Simulation summary

Calculations on MgZnO2 (No. 51) (+1% biaxial strain in the (100) plane) with PBE+D3(BJ) yield a longest center-to-vertex distance in the O coordination polyhedron of 2.140 Å and an ε_zz (z normal to the (100) plane) of -0.890 %.

Calculations on YScAl2O6 (No. 14) (at 7.5 GPa) with PBEsol yield a longest center-to-vertex distance in the O coordination polyhedron of 1.862 Å and a dilatation ΔV/V of -4.586 %.

With PBE, we obtain for LaTiTaO6 (No. 33) (-2.25% biaxial strain in the (001) plane) a longest center-to-vertex distance in the O coordination polyhedron of 2.151 Å and an ε_zz (z normal to the (001) plane) of 2.032 %.

Calculations on GeSiN2O (No. 9) (+1.5% biaxial strain in the (100) plane) with PBE yield a longest center-to-vertex distance in the O coordination polyhedron of 1.779 Å and an ε_zz (z normal to the (100) plane) of -0.629 %.

With PBE, we obtain for FeNiO2 (No. 12) (+1% biaxial strain in the (100) plane) a longest center-to-vertex distance in the O coordination polyhedron of 2.159 Å and an ε_zz (z normal to the (100) plane) of -1.235 %.

Calculations on calcium titanosilicate (No. 15) (+3% biaxial strain in the (100) plane) with PBEsol yield a longest center-to-vertex distance in the O coordination polyhedron of 1.912 Å and an ε_zz (z normal to the (100) plane) of -1.192 %.

Calculations on YVO3 (No. 74) (+1% uniaxial strain along [010]) with PBEsol yield a longest center-to-vertex distance in the O coordination polyhedron of 2.197 Å and a mean lateral strain ε_lat of -0.257 %.

With r2SCAN, we obtain for Ba2LaCu3O7 (Pmmm) (at 10 GPa) a longest center-to-vertex distance in the O coordination polyhedron of 1.942 Å and a dilatation ΔV/V of -6.630 %.

Calculations on WMoO5 (No. 38) with r2SCAN yield a longest center-to-vertex distance in the O coordination polyhedron of 2.438 Å.

Calculations on orthorhombic lanthanum scandium oxide (No. 62) with PBEsol yield a longest center-to-vertex distance in the O coordination polyhedron of 2.504 Å.

With PBEsol, we obtain for WTiO4 (No. 65) (-1% biaxial strain in the (100) plane) a longest center-to-vertex distance in the O coordination polyhedron of 2.001 Å and an ε_zz (z normal to the (100) plane) of 0.376 %.

Calculations on B-tantalum(V) oxide (+2.25% biaxial strain in the (010) plane) with r2SCAN yield a longest center-to-vertex distance in the O coordination polyhedron of 2.163 Å and an ε_zz (z normal to the (010) plane) of -1.880 %.

Calculations on monoclinic InGaO3 (No. 12) (+1.6% biaxial strain in the (001) plane) with PBEsol yield a longest center-to-vertex distance in the O coordination polyhedron of 1.888 Å and an ε_zz (z normal to the (001) plane) of -1.065 %.

Calculations on LaPb2NbO6 (Amm2) (-1.5% biaxial strain in the (001) plane) with PBE yield a longest center-to-vertex distance in the O coordination polyhedron of 2.761 Å and an ε_zz (z normal to the (001) plane) of 2.123 %.

With PBE, we obtain for WMoO6 (No. 38) (at 6 GPa) a longest center-to-vertex distance in the O coordination polyhedron of 1.893 Å and a dilatation ΔV/V of -4.342 %.

Calculations on Si3CO8 (No. 5) (+1.5% biaxial strain in the (001) plane) with PBEsol yield a longest center-to-vertex distance in the O coordination polyhedron of 1.621 Å and an ε_zz (z normal to the (001) plane) of -0.168 %.

With r2SCAN, we obtain for NbTi3O8 (Pmm2) a longest center-to-vertex distance in the O coordination polyhedron of 2.036 Å.

With PBE+D3(BJ), we obtain for AsNbO4 (No. 31) (+2.4% uniaxial strain along [001]) a longest center-to-vertex distance in the O coordination polyhedron of 2.054 Å and a mean lateral strain ε_lat of -0.079 %.

Calculations on Ru3IrO8 (No. 65) (+1% biaxial strain in the (010) plane) with r2SCAN (remark: doubtful) yield a longest center-to-vertex distance in the O coordination polyhedron of 2.009 Å.

With PBE, we obtain for InAlO3 (No. 74) (-2% biaxial strain in the (010) plane) a longest center-to-vertex distance in the O coordination polyhedron of 2.049 Å and an ε_zz (z normal to the (010) plane) of 1.766 %.

Calculations on magnesium metagermanate (No. 8) with r2SCAN (remark: doubtful: the result may have an error that comes from the set-up or the analysis) yield a longest center-to-vertex distance in the O coordination polyhedron of 2.149 Å.

Calculations on Ag2ZnO2 (No. 14) (+1% biaxial strain in the (100) plane) with PBE yield a longest center-to-vertex distance in the O coordination polyhedron of 2.257 Å and an ε_zz (z normal to the (100) plane) of -1.330 %.

Calculations on BaSrTiSnO6 (Pmmm) (at 7.5 GPa) with PBE yield a longest center-to-vertex distance in the O coordination polyhedron of 2.052 Å and a dilatation ΔV/V of -4.369 %.

With PBEsol, we obtain for o-hafnium dioxide (No. 29) (+1.5% biaxial strain in the (001) plane) (remark: doubtful) a longest center-to-vertex distance in the O coordination polyhedron of 2.263 Å.

Calculations on TaNb2WO8 (P-1) with r2SCAN yield a longest center-to-vertex distance in the O coordination polyhedron of 2.106 Å.

With PBEsol, we obtain for TaVO5 (Pm) (at 3 GPa) a longest center-to-vertex distance in the O coordination polyhedron of 2.099 Å and a dilatation ΔV/V of -3.201 %.

Calculations on Hf3ZrO8 (No. 38) (+0.75% biaxial strain in the (001) plane) with PBE yield a longest center-to-vertex distance in the O coordination polyhedron of 2.086 Å and an ε_zz (z normal to the (001) plane) of -0.292 %.

With PBEsol, we obtain for Sn2GeSiO8 (No. 47) a longest center-to-vertex distance in the O coordination polyhedron of 2.065 Å.

With PBE, we obtain for ZrTiN2O (Cc) (-2% biaxial strain in the (001) plane) a longest center-to-vertex distance in the O coordination polyhedron of 2.212 Å and an ε_zz (z normal to the (001) plane) of 2.064 %.

Calculations on CsCuO2 (No. 63) (+0.75% biaxial strain in the (001) plane) with PBEsol yield a longest center-to-vertex distance in the O coordination polyhedron of 1.827 Å and an ε_zz (z normal to the (001) plane) of -0.179 %.

With r2SCAN, we obtain for MgZnSiO4 (No. 12) (-3% uniaxial strain along [010]) a longest center-to-vertex distance in the O coordination polyhedron of 1.660 Å and a mean lateral strain ε_lat of 1.175 %.

With PBE, we obtain for TiVP4O14 (No. 1) a longest center-to-vertex distance in the O coordination polyhedron of 1.625 Å.